compound; symmetry; case; functional; remark; result
LaAu2Cd; Fm-3m, No. 225; -; GGA-PBEsol; -; "density of states within about 0.2 eV of the Fermi level 0.763 states/eV per atom; mean Fermi velocity 5.646 10⁵ m/s"
TaWMoRh; P4mm, No. 99; -; SCAN; -; "density of states within about 0.2 eV of the Fermi level 0.852 states/eV per atom; mean Fermi velocity 3.604 10⁵ m/s"
YPd2In; P63/mmc, No. 194; 9 GPa; SCAN; -; density of states within about 0.2 eV of the Fermi level 0.549 states/eV per atom
Cu4PtAl5; P4/mmm, No. 123; with the lattice vectors of Ir4PtAl5; rSCAN; -; density of states within about 0.2 eV of the Fermi level 0.270 states/eV per atom
In3Te4; R-3m, No. 166; under uniaxial strain of +1.5% in the [1-100] direction, other dimensions fixed; HISS+SOC; -; density of states within about 0.2 eV of the Fermi level 0.173 states/eV per atom
MgHfAgZn; F-43m; -; HSE06 hybrid DFT; -; "density of states within about 0.2 eV of the Fermi level 0.333 states/eV per atom; mean Fermi velocity 7.760 10⁵ m/s; shear modulus (Hill average) 44.14 GPa; Young's modulus (Hill average) 114.4 GPa; elastic constant C11 125.4 GPa; elastic constant C12 77.61 GPa"
W3TiC2Si2; P3m1, No. 156; -; r2SCAN meta-GGA; -; density of states within about 0.2 eV of the Fermi level 0.416 states/eV per atom
SrCuPtGa2; I-4m2; -; optPBE-vdW; -; density of states within about 0.2 eV of the Fermi level 0.491 states/eV per atom
RePt5; Cmmm, No. 65; -; GGA-PBEsol; -; "density of states within about 0.2 eV of the Fermi level 1.052 states/eV per atom; shear modulus (Hill average) 111.9 GPa; Young's modulus (Hill average) 298.9 GPa; Poisson's ratio (Hill average) 0.336; longitudinal speed of sound in a polycrystal 4.580 km/s; transverse speed of sound in a polycrystal 2.277 km/s"
Pt2B; P63/mmc, No. 194; under biaxial strain of +0.75% in the (0001) plane; r2SCAN meta-GGA; -; "density of states within about 0.2 eV of the Fermi level 0.534 states/eV per atom; energy relative to the unstrained cell 1.455 meV/atom; mean in-plane stress, positive in tension 2.415 GPa"
Ti3IrAgIn3; P-6, No. 174; -; BEEF-vdW; doubtful: the average over energy may be far from the value at the Fermi level itself, and can even change the other way; density of states within about 0.2 eV of the Fermi level 0.892 states/eV per atom
CoB; P63/mmc; on the lattice of IrB; HSE12s; -; "density of states within about 0.2 eV of the Fermi level 0.519 states/eV per atom; spin polarisation near the Fermi level -42.78 %; largest spin moment on one atom 2.184 μB"
B2 HfNi; Pm-3m; -; HISS; -; "density of states within about 0.2 eV of the Fermi level 0.579 states/eV per atom; mean Fermi velocity 6.349 10⁵ m/s"
Zr2BiSb; R3m; -; HISS; -; "density of states within about 0.2 eV of the Fermi level 0.172 states/eV per atom; mean Fermi velocity 3.112 10⁵ m/s"
MoAu2; Fd-3m; -; GGA-PBEsol; -; "density of states within about 0.2 eV of the Fermi level 1.065 states/eV per atom; Drude plasma energy (mean over directions) 4.278 eV"
LiBa2RuO6; Fm-3m; -; WC; -; density of states within about 0.2 eV of the Fermi level 0.547 states/eV per atom
RuB; P63/mmc; -; mBEEF; -; "density of states within about 0.2 eV of the Fermi level 0.679 states/eV per atom; mean Fermi velocity 4.318 10⁵ m/s"
Ni4Au; R-3m, No. 166; 8 GPa; GGA-PBEsol; -; "density of states within about 0.2 eV of the Fermi level 1.478 states/eV per atom; spin polarisation near the Fermi level -75.36 %; largest spin moment on one atom 0.675 μB"
Sr5Al; R32, No. 155; with the lattice vectors of Sr5Mg; MS-B86bl; doubtful: the average over energy may be far from the value at the Fermi level itself, and can even change the other way; density of states within about 0.2 eV of the Fermi level 1.200 states/eV per atom
Ca3GaN3; P4/mmm, No. 123; -; rev-vdW-DF2; -; "density of states within about 0.2 eV of the Fermi level 0.237 states/eV per atom; shear modulus (Hill average) 46.01 GPa; Young's modulus (Hill average) 114.5 GPa; elastic constant C11 139.9 GPa; elastic constant C12 33.74 GPa; elastic constant C13 44.31 GPa"
cubic ZrN; -; under biaxial strain of +1.6% in the (110) plane, other dimensions fixed; AM05; -; "density of states within about 0.2 eV of the Fermi level 0.345 states/eV per atom; mean Fermi velocity 9.827 10⁵ m/s"
BaLaZn2Sb2; P-3m1, No. 164; -; r2SCAN meta-GGA; -; "density of states within about 0.2 eV of the Fermi level 0.557 states/eV per atom; Drude plasma energy (mean over directions) 2.920 eV; Drude plasma energy (in the basal plane) 2.902 eV; Drude plasma energy (along c) 2.956 eV; resistivity times mean free path, ρλ (mean over directions) 25.08 10⁻¹⁶ Ω m²; resistivity times mean free path, ρλ (in the basal plane) 27.29 10⁻¹⁶ Ω m²"
SrZrAg2Zn2; P-3m1, No. 164; -; GGA-PBEsol; -; "density of states within about 0.2 eV of the Fermi level 0.671 states/eV per atom; shear modulus (Hill average) 22.97 GPa; Young's modulus (Hill average) 61.45 GPa; elastic constant C11 134.3 GPa; elastic constant C12 69.78 GPa; elastic constant C13 28.56 GPa"
Pt4AuCu; P4/mmm, No. 123; -; r2SCAN+rVV10; -; density of states within about 0.2 eV of the Fermi level 1.145 states/eV per atom
TiVRu2Si4; P4/mmm, No. 123; -; GGA-PBEsol; -; "density of states within about 0.2 eV of the Fermi level 0.591 states/eV per atom; shear modulus (Hill average) 63.53 GPa; Young's modulus (Hill average) 173.0 GPa; elastic constant C11 307.9 GPa; elastic constant C12 165.9 GPa; elastic constant C13 154.0 GPa"
SrHfSb; I4/mmm, No. 139; -; revTPSS; -; density of states within about 0.2 eV of the Fermi level 0.885 states/eV per atom
Hf2WB2; P4/mbm, No. 127; -; revTPSS; -; density of states within about 0.2 eV of the Fermi level 0.439 states/eV per atom
Mo2C; Pnnm; on the lattice of Nb2C; HSE06 hybrid DFT; -; density of states within about 0.2 eV of the Fermi level 0.507 states/eV per atom
TiMn2Ga; Fm-3m; +1.2% biaxial strain in the (001) plane; MGGAC; doubtful; "density of states within about 0.2 eV of the Fermi level 0.685 states/eV per atom; mean Fermi velocity 4.255 10⁵ m/s; spin polarisation near the Fermi level -32.11 %; largest spin moment on one atom 3.421 μB"
Nb5Ru3; P4/mmm, No. 123; -; r2SCAN+SOC; -; density of states within about 0.2 eV of the Fermi level 1.094 states/eV per atom
Ge5Si2C; P3m1, No. 156; -1.5% [11-20] uniaxial strain; SCAN; -; density of states within about 0.2 eV of the Fermi level 0.066 states/eV per atom
ordered PtS1.5Te0.5; P3m1, No. 156; -; r2SCAN+D3(BJ); -; density of states within about 0.2 eV of the Fermi level 0.130 states/eV per atom